{"formula": "ZrTa₂", "sg": "I4/mmm", "xc": "r2SCAN meta-GGA", "magnetic moment [μB/atom]": 0.00}
{"formula": "NaYMg2S4", "sg": "P2/c", "xc": "r2SCAN meta-GGA", "calculated band gap [eV]": 3.03}
{"formula": "K₆HgPt(HSO₃)₂(SO₃)₂Cl₄", "sg": "P1", "xc": "r2SCAN meta-GGA", "density [g/cm³]": 3.17, "cohesive energy [eV/atom]": 3.78}
{"formula": "Mg₄HfSn₄GeF₃₀", "sg": "P1̄", "xc": "r2SCAN meta-GGA", "formation energy [eV/atom]": -3.18}
{"formula": "Mg₂Hf₃Se₈", "sg": "P2₁3", "xc": "r2SCAN+rVV10", "volume [Å³/atom]": 25.3}
{"formula": "Cr2C6SbTe2", "sg": "P-6m2", "xc": "SCAN", "magnetic moment [μB/atom]": 0.00}
{"formula": "K₂PbSnI₂Cl₄(010) surface", "sg": "P2₁/c", "xc": "r2SCAN+rVV10", "surface energy [J/m2]": 0.21}
{"formula": "GdTa₇O₁₉(0001) surface", "sg": "P6̄c2", "xc": "r2SCAN meta-GGA", "adsorption energy of H on an anion [eV]": -0.17}
{"formula": "GeAsSe(001) surface", "sg": "Pnna", "xc": "band alignment (HSE06, as a correction to r2SCAN+rVV10)", "margin for making hydrogen at pH 7 by HSE06 [eV]": 0.11, "margin for making oxygen at pH 7 by HSE06 [eV]": 0.64, "limiting margin for splitting neutral water by HSE06 at the most stable face [eV]": 0.11}
{"formula": "NaBaSr2GaSbAsTe2", "sg": "P21/c", "xc": "r2SCAN+rVV10", "density [g/cm³]": 4.78, "energy above competing phases [meV/atom]": 35, "cohesive energy [eV/atom]": 3.67}
{"formula": "CeTeCl", "sg": "Pnma", "xc": "HSE06 hybrid DFT", "calculated least direct gap [eV]": 1.49}
{"formula": "Nb3W2Si3C", "sg": "C2/m", "case": "(021) surface", "xc": "r2SCAN+rVV10", "work function [eV]": 4.19}
{"formula": "Dy₃Ni₇B₂", "sg": "P6₃/mmc", "xc": "r2SCAN meta-GGA", "shear modulus [GPa]": 75, "Young's modulus [GPa]": 193}
{"formula": "LiAsTeO6", "sg": "R3", "xc": "r2SCAN meta-GGA", "remark": "with most of the surface rearranged", "flatness of the equilibrium shape": 1, "share of the equilibrium shape on {0001} [%]": 0.0}
{"formula": "L10 MnPd", "sg": "P4/mmm", "xc": "r2SCAN meta-GGA", "largest atomic moment [μB]": 4.12, "magnetisation [T]": 0.00, "size of the spin polarisation at Fermi level [%]": 0.00, "lead of parallel spins over the best other order [meV per magnetic atom]": -162, "measured": "MnPd (CuAuI type, P4/mmm): ordered moment = 4.4 μB (for Mn, 298 K, neutron diffraction)"}
{"formula": "InNbMoO₇", "sg": "P2₁/m", "xc": "r2SCAN+rVV10", "density [g/cm³]": 5.52, "energy above competing phases [meV/atom]": 109, "cohesive energy [eV/atom]": 5.80}